* Co5SnAs2 (Immm): DFT (r2SCAN) energy of formation 0.02 eV/atom
* GaIn<sub>3</sub>P<sub>2</sub>Sb<sub>2</sub> (Pm): DFT (r2SCAN) energy of formation -0.20 eV/atom
* AuCu3-type Al<sub>3</sub>Pu: HSE03 net moment 0.00 μB/atom
* V<sub>2</sub>ZrC<sub>2</sub> (R-3m): DFT (PBEsol) density of states within about 0.2 eV of the Fermi level 0.435 states/eV per atom
* AlPt<sub>2</sub>Mn (Cmmm): LDA (VWN) (remark: not the ground state) density of states within about 0.2 eV of the Fermi level 0.501 states/eV per atom, mean Fermi velocity 4.027 10⁵ m/s, spin polarisation near the Fermi level -22.46 %, largest spin moment on one atom 3.506 μB
* RhRuMnGe (F-43m), -3% (001) biaxial strain, out-of-plane dimension fixed: DFT (r2SCAN) density of states within about 0.2 eV of the Fermi level 0.508 states/eV per atom, mean Fermi velocity 2.759 10⁵ m/s, spin polarisation near the Fermi level 90.59 %, largest spin moment on one atom 3.477 μB, energy relative to the unstrained cell 41.61 meV/atom, mean in-plane stress, positive in tension -17.26 GPa
* Cu<sub>8</sub>Si (I4/mmm): DFT (r2SCAN) theoretical band gap 0.00 eV
* NaGeSb (P6<sub>3</sub>mc): PET-OMAD-S (machine-learned potential) bulk modulus 28 GPa
* RuO<sub>2</sub> (P4<sub>2</sub>/mnm), +2.25% shear, axes [100] and [001]: OFR2 reflectance at 589 nm 43.35 %, refractive index at 589 nm 0.635, extinction coefficient at 589 nm 1.345, refractive index at 193 nm 2.253, extinction coefficient at 193 nm 1.323
* Al<sub>2</sub>WTi<sub>2</sub> (C2/m): optB88-vdW (remark: doubtful: it includes the strain energy of another functional's geometry) energy of formation -0.25 eV/atom
* Ni<sub>4</sub>MnZrTe<sub>6</sub> (Pm): r²SCAN+rVV10 (remark: doubtful) energy of formation -0.43 eV/atom
* AuAl (P21/m), +1.5% uniaxial strain along [001]: DFT (PBEsol) (remark: doubtful) energy relative to the unstrained cell 1.724 meV/atom